{"compound": "gallium nitride", "system": "Cd(Ga)-In(Ga) pair, charge 0, spin 1/2, about Cs symmetry, nucleus: Ga with 4 N at 1.93 to 1.95 Å, 1.94 Å from the atom with the most spin", "method": "PBEsol on HSE06 geometries", "remark": "the isotropic part lacks core polarization", "gallium-69 contact hyperfine constant [MHz]": -39.3, "b(⁶⁹Ga) (axial hf term, A∥ = a + 2b) [MHz]": -1.03}